Simulation summary

Within HSE06, a (10-11) slab of zirconium(II) bromide (ZrBr2) [R-3] (14.5 Å thin film) is found to have an electron affinity χ of 4.26 eV.
Within HSE06, a (010) slab of InNa5O4 [Pmmn] (15.2 Å thin film) is found to have an electron affinity χ of 1.73 eV.
A (100) slab of CdNaPS4 [I-4] (9.6 Å thin film) was studied in TASK, where its electron affinity χ equals 2.59 eV.
A (11-20) slab of Bi2UO6 [P-3m1] (7.7 Å thin film) was studied in r2SCAN, where its electron affinity χ equals 3.88 eV.
A (010) slab of Rb2Se5 [C2/m] (17.0 Å thin film) was studied in MGGAC, where its electron affinity χ equals 3.16 eV.
An isolated sheet of PdGeSe4 [P2/m] (1-layer slab) was studied in vdW-DF-cx, where its electron affinity χ equals 5.29 eV.
Within HSE06, the (010) surface of BeZnS2 [Pmn21] (14.5 Å film) is found to have an electron affinity χ of 2.69 eV.
A (001) slab of CoAsTe [P2_13] (11.8 Å thin film) was studied in LDA, where its electron affinity χ equals 4.73 eV.
Within r2SCAN, a (100) slab of PdCs2H4 [P4_2/mnm] (6.1 Å thin film) is found to have an electron affinity χ of 0.85 eV.
Within N12, a (010) slab of Al2InP3 [Cc] (5.9 Å thin film) is found to have an electron affinity χ of 4.53 eV.
The (100) surface of Zn5STe4 [Imm2] (4.2 Å film) was studied in LDA, where its electron affinity χ equals 3.15 eV.
Within HSEsol, a (11-20)-oriented film of CuScO2 (about 10 Å thick, with aluminum in place of the outermost scandium) is found to have an electron affinity χ of 2.46 eV.
A (100) slab of CaRb2Cl2I2 [I4/mmm] (13.3 Å thin film) was studied in HSEsol, where its electron affinity χ equals 1.50 eV.
Within optB88-vdW, a (110)-oriented film of lead(IV) oxide (PbO2) (about 9 Å thick, with selenium in place of the outermost oxygen) is found to have an electron affinity χ of 5.87 eV.
Within PBEsol+D3(BJ), an isolated sheet of SbSeCl [R-3m] (5L) (remark: doubtful) is found to have an electron affinity χ of 5.52 eV.
Within r2SCAN, a (001) slab of potassium cyanide (KCN) [Pmmn] (21.1 Å thin film) is found to have an electron affinity χ of 1.65 eV.
A (010) slab of dicopper tin trisulfide (Cu2SnS3) [Fdd2] (11.4 Å thin film) was studied in PBEsol, where its electron affinity χ equals 4.84 eV.
The (110) surface of Rb2LiAlH6 [Fm-3m] (8.4 Å film) was studied in PBEsol, where its electron affinity χ equals 2.33 eV.
Within HSE06, a (100) slab of ZnSr2PAs [Cmc2_1] (6.3 Å thin film) is found to have an electron affinity χ of 3.07 eV.
Within r2SCAN, the (110) surface of Sr2CdPAs [Cmc21] (12.6 Å film) is found to have an electron affinity χ of 1.97 eV.
A Ti substitutional on vanadium in a sheet of CdV2Br6 (1 of 10 replaced) was studied in HISS, where its electron affinity χ equals 2.87 eV.
Within rVV10, an isolated sheet of PtSSe [Pm] (2L) is found to have an electron affinity χ of 4.94 eV.
An isolated sheet of InGeS3 was studied in mBEEF, where its electron affinity χ equals 4.88 eV.
An isolated sheet of PtAcI was studied in PBEsol, where its electron affinity χ equals 4.01 eV.